formula; system; theory; remark; result
bare tetragonal SrTiO3(001), SrO-ended; ordered monolayer of the phosphonic acid C8H19O3P (R-PO(OH)2 → RPO3H* + H*, R = octyl, H* on a surface anion), 2.2 molecules per nm², 2 per cell; BEEF-vdW on rev-vdW-DF2 geometries; "this kind of calculation missed its lab check; such changes were mostly too negative; protons moved, so the layer isn't quite the equation's product; includes a rearrangement of the surface"; vacuum level shift ΔE_vac on coating, excluding band bending 2.17 eV
free-standing (11-20) film of hexagonal La2O3, space group P-3m1, 7 cation layers thick; 3.9 x 3.9 x 6.1 Å reference cell for hkl, uncovered surfaces; r²SCAN on r²SCAN+rVV10 geometries; not checked against measurements; "surface energy (mean of both faces) 1.13 J m⁻²; energy above bulk hexagonal (P-3m1) 415.3 meV per cation; absolute vacuum-level difference between the two surfaces 0.01 eV"